Simulation summary

According to HSE03, SrHOI (C2/m) has a calculated widest band gap in the vicinity of the Fermi level of 4.861 eV and a calculated E_LUMO − E_HOMO of 4.861 eV.

At the DFT (r2SCAN) level, the neutral Li vacancy (VLi) in LiYPo2 (R-3m) (28-atom cell, μi = μi(pure element)) (remark: doubtful) shows an E_form of 1.94 eV.

At the HISS level, the (100) facet of CaYAgS3 (P2_1/m) (14.6 Å slab) shows a calculated VBM–CBM gap of 2.20 eV.

At the TM level, the neutral Ca vacancy (VCa) in Ca3SiO5 (P6_3mc) (36-atom cell, μi = μi(pure element)) (remark: doubtful: it includes the strain energy of another functional's geometry) shows an E_form of 7.29 eV.